{"formula": "Ga2CuAgO4", "sg": "P-6m2", "case": "at 1.5 GPa", "xc": "HSE06", "calculated direct band gap [eV]": 3.132}
{"formula": "Zn5HgS4Se2", "sg": "P3m1", "xc": "HSE06", "calculated direct band gap [eV]": 1.937}
{"formula": "rutile magnesium fluoride", "measured": "band gap 12.0 eV", "xc": "LDA", "calculated direct band gap [eV]": 7.062}
{"formula": "yttrium(III) selenide", "sg": "C2/m", "case": "(001) plane strained biaxially by +3%, remaining dimensions unchanged", "xc": "r2SCAN", "calculated direct band gap [eV]": 2.089}